1. GaCa4P (space group P4/mmm), neutral point defect Ga_P, 24-atom supercell: HSE12s N(E) within ~0.4 eV of E_F 0.502 states/eV per atom